Computed values

Calculations on an O atom (bonded to 3 In and 1 Zn; to 3 In without the defect; 2.91 Å from the defect) at an O vacancy (charge 0; the missing O was bonded to 1 In, 1 Ga and 1 Zn; nearest metals Zn at 2.2 Å, In at 2.2 Å, Ga at 2.6 Å, Zn at 3.2 Å and Zn at 3.3 Å) in low-density amorphous InGaZnO4 (5.53 g/cm³) with LAK on r²SCAN geometries (remark: such values missed their lab check; a learned potential made the glass; it may ionize in a larger cell) yield a ¹⁷O quadrupolar coupling constant C_Q of 2.92 MHz.